Computed values

r2SCAN+rVV10 gives C9H16N2O3 (P-1) a conduction-band effective mass of 4.60 m_e.

r2SCAN+rVV10 predicts that K₂LiPS₄ (Fddd) has a conduction-band effective mass of 1.60 m_e.

r²SCAN predicts that Sr₂TiO₃F₂ (P4/nmm) has a conduction-band effective mass of 0.94 m_e.

r2SCAN+rVV10 predicts that C₂₆H₃₄Cl₂N₆O₄ (P-1) has a conduction-band effective mass of 41.00 m_e.

r2SCAN+rVV10 predicts that Na₃Sr₃SbP₂ (P-62m) has a conduction-band effective mass of 0.31 m_e.

r2SCAN+rVV10 predicts that Rb2CdThSe4 (P2/m) has a conduction-band effective mass of 0.49 m_e.

r2SCAN+U predicts that CuFe₂O₄ (P4₁22) has a conduction-band effective mass of 1.20 m_e.

r2SCAN+U gives SrLaFeO₄ (I4mm) a conduction-band effective mass of 8.50 m_e.

r²SCAN gives Sr2Am(PO4)2 (R-3m) a conduction-band effective mass of 0.44 m_e.

r²SCAN predicts that Na₂CdGeF₈ (Cmmm) has a conduction-band effective mass of 0.62 m_e.

r2SCAN+rVV10 predicts that TlSrAsS₄ (P2₁/m) has a conduction-band effective mass of 0.71 m_e.

r2SCAN+rVV10 gives CsSmCdSe₃ (Cmcm) a conduction-band effective mass of 0.56 m_e.

r²SCAN predicts that Gd₂Zn₂SbAsO₂ (P4mm) has a conduction-band effective mass of 0.29 m_e.

r²SCAN gives RbRh(PO4)2 (C2/m) a conduction-band effective mass of 3.30 m_e.

r²SCAN gives Na₃BiCr₂S₆ (C2/m) a conduction-band effective mass of 1.50 m_e.

r²SCAN gives PuOF₂ (C2/c) a conduction-band effective mass of 9.00 m_e.

r2SCAN+U gives Ca₂MnO₄ (I4₁/acd) a conduction-band effective mass of 0.46 m_e.

r²SCAN gives Ag₃RuF₆ (P2₁/c) a conduction-band effective mass of 0.55 m_e.

r2SCAN+rVV10 predicts that GeIr2Se5 (P2/m) has a conduction-band effective mass of 1.00 m_e.

r2SCAN+rVV10 predicts that Cs₂KYCl₆ (P2₁/c) has a conduction-band effective mass of 2.80 m_e.

r²SCAN predicts that TlCaIO₆ (P-31c) has a conduction-band effective mass of 0.43 m_e.

r2SCAN+rVV10 gives C₁₆H₁₈Cl₂N₂Pd (P-1) a conduction-band effective mass of 12.00 m_e.

r²SCAN gives Ba₃CaF₈ (I4/mmm) a conduction-band effective mass of 0.88 m_e.

r2SCAN+U predicts that CaMg14FeO16 (Pmmm) has a conduction-band effective mass of 0.37 m_e.